Computed values

| Compound | Space group | System | Theory | Remark | Result |
|---|---|---|---|---|---|
| NbTe2 (niobium(IV) telluride) | - | atomically thin sheet | DFT (PBEsol) | - | density of states within about 0.2 eV of the Fermi energy 1.133 states/eV per atom |
| TiPS4 | - | atomically thin sheet, at the lattice parameters of CrPS4 | DFT (PBEsol) | - | density of states within about 0.2 eV of the Fermi energy 0.358 states/eV per atom; spin polarization near the Fermi level -1.95 %; highest spin moment of any atom 0.369 μB |
| AuIn4 | C2/m | +2% biaxial strain in the (100) plane, other dimensions held | DFT (PBE) | - | density of states within about 0.2 eV of the Fermi energy 0.412 states/eV per atom |
| Li8PbO6 (octalithium plumbate) | R-3, no. 148 | -3% (11-20) biaxial strain | DFT (PBEsol) | doubtful | hole effective mass (harmonic mean over directions) 1.358 m0 |
| K4ZnP2 | C2221 | +4.5% biaxial strain in the (001) plane | TPSS | doubtful | hole effective mass (harmonic mean over directions) 1.503 m0 |
| strontium hafnium zirconium oxide (Sr3HfZr2O9) | P4/mmm, no. 123 | - | DFT (PBEsol) | - | calculated bandgap energy 3.36 eV |
| In4TeSeS2 | P3m1 | - | MACE-MPA-0+D3(BJ) (machine-learned potential) | - | softest optical mode frequency at q = 0 (negative if unstable) 18.25 cm-1 |
| Mg3Cd3Zn2O8 | Pmm2 | - | LAK | - | calculated minimum direct band gap 1.879 eV |
| niobium tungsten molybdenum silicide (NbW2Mo2Si10) | Fmmm, no. 69 | +0.8% (100) biaxial strain | DFT (PBEsol) | - | a-axis length 4.528 Å; unit-cell parameter b 7.950 Å; lattice parameter c 22.86 Å; density ρ 7.532 g cm⁻³; mean distance to the closest neighbouring atom 2.618 Å; d_min(Mo–first shell) 2.617 Å |
| gallium tantalum selenide (GaTaSe4) | P2/m, no. 10 | - | revPBE | doubtful: it includes the strain energy of another functional's geometry | formation energy from the elements -0.48 eV/atom |
| B2NP | P3m1, no. 156 | - | PET-MAD-S 1.6 (machine-learned potential) | - | volume per atom 8.8 Å^3/atom |
| hafnium tin sulfide (HfSnS4) | P-3m1, no. 164 | uniaxial strain ε = -0.8% along [11-20] | rev-vdW-DF2 | - | volume per atom 22.4 Å^3/atom |
| YScGaN3 | C2/m | - | MS2 | - | effective mass of electrons 0.39 m0 |
| Si6CGe5 | P3m1, no. 156 | +3% (0001) biaxial strain | DFT (PBE) | - | density of states within about 0.4 eV of the Fermi energy 0.083 states/eV per atom |
| ScNbO4 | P-4m2 | at 12 GPa | DFT (PBEsol) | - | volume per atom 9.8 Å^3/atom |
| Ta5NbN6 | Cm | - | DFT (PBE) | - | volume per atom 11.6 Å^3/atom |